formula & space group & system & method & result \\
\hline
Hf2TiSSe5 & P3m1, No. 156 & - & rVV10 & mean density of states in a window of roughly ±0.2 eV centred on EF 0.132 states/eV per atom; VRH shear modulus G 23.21 GPa; E_Hill 57.52 GPa; C11 112.9 GPa; C12 24.96 GPa; C13 12.55 GPa \\
IrAgCu2 & Pmm2, No. 25 & - & PBEsol & mean density of states in a window of roughly ±0.2 eV centred on EF 0.773 states/eV per atom; mean magnitude of the group velocity on the Fermi surface 3.416 10⁵ m/s; VRH shear modulus G 49.50 GPa; E_Hill 136.8 GPa; intraband plasma frequency ωp (isotropic average) 5.278 eV; ⟨ρλ⟩ (orientational average) 8.632 10⁻¹⁶ Ω m² \\
MnCo2AgN & P4/mmm, No. 123 & - & r2SCAN & mean density of states in a window of roughly ±0.2 eV centred on EF 0.539 states/eV per atom; spin polarization P close to the Fermi level -63.47 %; largest on-site spin moment 3.392 Bohr magnetons \\
HgTaPd & P4/nmm, No. 129 & in the HgHfPd lattice & rMS-RPBEl & mean density of states in a window of roughly ±0.2 eV centred on EF 0.695 states/eV per atom \\
BaLiCuSi & R3m, No. 160 & in the BaPdCuSi lattice & HSE06 & mean density of states in a window of roughly ±0.2 eV centred on EF 0.292 states/eV per atom; mean magnitude of the group velocity on the Fermi surface 5.500 10⁵ m/s \\
Ta3C2 & R-3m, No. 166 & - & r2SCAN & mean density of states in a window of roughly ±0.2 eV centred on EF 0.268 states/eV per atom; intraband plasma frequency ωp (isotropic average) 5.275 eV; Drude ħω_p (ab-plane component) 4.504 eV; c-axis unscreened plasma energy 6.551 eV; ⟨ρλ⟩ (orientational average) 13.40 10⁻¹⁶ Ω m²; product of resistivity and electron mean free path in the ab plane 17.60 10⁻¹⁶ Ω m² \\
Nb2Mo2CN3 & Pm, No. 6 & - & r²SCAN+D3(BJ)-ATM & mean density of states in a window of roughly ±0.2 eV centred on EF 0.242 states/eV per atom \\
TaNi2Ga & Fm-3m & - & LDA+SOC & mean density of states in a window of roughly ±0.2 eV centred on EF 0.564 states/eV per atom; mean magnitude of the group velocity on the Fermi surface 3.576 10⁵ m/s \\
Pt4SiGe3 & Cm & - & PBEsol & mean density of states in a window of roughly ±0.2 eV centred on EF 0.354 states/eV per atom; VRH shear modulus G 37.77 GPa; E_Hill 104.2 GPa; Poisson's ratio (Hill) 0.380; polycrystalline longitudinal sound velocity 3.922 km/s; aggregate shear-wave velocity VS 1.726 km/s \\
NbAuAl & I4mm, No. 107 & - & r2SCAN & mean density of states in a window of roughly ±0.2 eV centred on EF 0.548 states/eV per atom; mean magnitude of the group velocity on the Fermi surface 3.931 10⁵ m/s; intraband plasma frequency ωp (isotropic average) 4.170 eV; Drude ħω_p (ab-plane component) 4.693 eV; c-axis unscreened plasma energy 2.848 eV; ⟨ρλ⟩ (orientational average) 12.82 10⁻¹⁶ Ω m² \\
AlB2-type TaB2 & P6/mmm & -3% uniaxial strain along [11-20] & MS2 & mean density of states in a window of roughly ±0.2 eV centred on EF 0.334 states/eV per atom; mean magnitude of the group velocity on the Fermi surface 8.833 10⁵ m/s \\
Y3Au2CuAl3 & P-62m, No. 189 & - & TM & mean density of states in a window of roughly ±0.2 eV centred on EF 0.459 states/eV per atom \\